DFT results

substitutional Pt on the Ru site in amorphous Ru80P20 (mean across local environments, one per site) was studied in PBEsol on r2SCAN geometries (remark: the same calculation in r2SCAN missed its lab check; a learned potential made the glass; sites were chosen for an easy hop of the host's atom), where its vacancy-hop activation energy relative to Ru self-diffusion (migration barrier difference minus binding energy) equals -0.24 eV.

Ga on Ru's site in amorphous Ru50Ti50 (mean over sites) was studied in r2SCAN (remark: this method missed its lab check; a learned potential made the glass; sites were chosen for an easy hop of the host's atom), where its vacancy-hop activation energy relative to Ru self-diffusion (migration barrier difference minus binding energy) equals -0.15 eV.